Within PET-OMat-S (machine-learned potential), Ag₅CuSn₂ in Pm is found to have an atomic volume of 19 Å3/atom.

MoSeTe in P63mc was studied in DFT-r2SCAN (remark: doubtful: it includes the strain energy of another functional's geometry), where its ΔH_f equals -0.5 eV per atom.

Mn3PtCo2Sb3 in P3m1 was studied in DFT-r2SCAN (remark: doubtful: it includes the strain energy of another functional's geometry), where its ΔH_f equals -0.3 eV per atom.

cubic BaZrO₃ was studied in DFT-PBE, where its static ε_r equals 72. Experiment gives BaZrO3 (Pm-3m) a static permittivity of 43 (ceramic, at 1 MHz).

LiGeTaO₅ in C2/c (+1.2% [010] uniaxial strain) was studied in HSE06@PBE, where its computed minimum direct band gap equals 5.790 eV.

Within DFT-PBE, TiSnTe₄ in P2/m (-1% [010] uniaxial strain) is found to have a D(E) averaged from about 0.2 eV below to about 0.2 eV above E_F of 0.506 states/eV per atom.

Cr2S3 in R-3 was studied in DFT-r2SCAN (remark: doubtful: it includes the strain energy of another functional's geometry), where its ΔH_f equals -1.0 eV per atom. In the lab, Cr2S3 (phase not stated) shows a formation enthalpy of -432.3 kJ/mol (298.15 K).

Ag₂HgSiTe₄ in I4̄2m was studied in PET-OMAD-S (machine-learned potential) (remark: without LO-TO splitting), where its ω_max(Γ) equals 338 cm^-1.